When unstrained CrPt3 (Cu3Au type, Pm-3m) is measured, the saturation moment per atom is 0.545 μB (0 K, ordered state). With GGA-PBEsol, we obtain for L12 CrPt3 [Pm-3m] (+0.75% biaxial strain in the (001) plane) a net spin moment of 0.65 μ_B/atom. With PBEsol+SOC, we obtain for Sc3Co2Pd [P4/mmm] a net spin moment of 0.15 μ_B/atom. With DFT-LDA, we obtain for Sc2NbVO7 [Cm] a net spin moment of 0.18 μ_B/atom. With r2SCAN+D3(BJ), we obtain for Sc3VO4Cl4 [Fmm2] a net spin moment of 0.17 μ_B/atom. With GGA-PBEsol, we obtain for PdPtNi8 [P4/m] a net spin moment of 0.59 μ_B/atom. With HSE, we obtain for VPt2Al [Fm-3m] a net spin moment of 0.59 μ_B/atom. As measured, unstrained FePd3 (Cu3Au type, Pm-3m) has a saturation moment per atom of 1.06 μB (300 K). With HSE, we obtain for L12 FePd3 (+1.5% isotropic strain within the (110) plane) a net spin moment of 1.14 μ_B/atom. With GGA-PBEsol, we obtain for FeTe (iron monotelluride) [P63/mmc] a net spin moment of 0.74 μ_B/atom. Calculations on Eu2Mg4AgAu [Amm2] with HSE yield a net spin moment of 1.80 μ_B/atom. With r2SCAN+SOC, we obtain for K2NbRuO6 [P4/mmm] a net spin moment of 0.27 μ_B/atom. With GGA-PBEsol, we obtain for CoCu7 [Fmmm] a net spin moment of 0.00 μ_B/atom. With DFT-LDA, we obtain for HfMnRuRh [F-43m] a net spin moment of 1.02 μ_B/atom.